The neutral Va_Sn defect in trigonal GeSiCSn (space group P3m1) (36-atom cell, from the pure elements) was studied in PET-MAD-S 1.6 (machine-learned potential), where its formation energy equals 3.86 eV.
monoclinic Ge2Sb2Te5 (space group Cm) was studied in PET-OMat-S (machine-learned potential), where its volume equals 32.3 Å³ per atom.
Within revPBE, the orthorhombic NbW2Mo (010) surface (space group Cmm2) (4.5 Å film) (remark: doubtful: it includes the strain energy of another functional's geometry) is found to have a surface energy of 2.84 J/m².
The (010) surface of TiGeSi (space group Fdd2) (8.6 Å film) was studied in RPBE (remark: doubtful: it includes the strain energy of another functional's geometry), where its surface energy equals 1.52 J/m².
A sheet of InGaS2 (space group P63mc) (1 layer) was studied in DFT (LDA), where its calculated smallest direct gap equals 2.144 eV.
The neutral Va_S defect (site 3 of 3) in monoclinic Cd2Zn2S3Se (space group Pm) (32-atom cell) was studied in DFT (r2SCAN), where its mean outward shift of the defect site's first shell of neighbours equals -0.277 Å and its largest shift of a host atom equals 0.659 Å.
Within DFT (PBEsol), the (100) surface of In3P2Sb (space group I-4m2) (8.8 Å film) is found to have an ionization potential of 4.74 eV.
tetragonal CaZrPt6 (space group P4/mmm) was studied in DFT (PBE), where its lattice constant a equals 4.075 Å and its lattice constant c equals 8.130 Å.
Within Tersoff (force field), the (110) surface of ZnO (space group F-43m) (6.5 Å film) is found to have a surface energy of 0.65 J/m².
A free-standing 2D crystal of monoclinic Sc5Cl8 (space group C2/m) (1 layer) was studied in DFT (LDA), where its work function equals 3.68 eV.
The (10-11) surface of NbCo6Ge6 (space group P6/mmm) (3.7 Å film) was studied in DFT (PBEsol), where its density of states within about 0.2 eV of the Fermi level equals 0.908 states/eV per atom.
Within PET-OMat-S (machine-learned potential), Mn substituting for Ti (site 1 of 2) in Ti3CN2 (space group C2/m) (1 in 15) is found to have a substitution energy of 3.00 eV.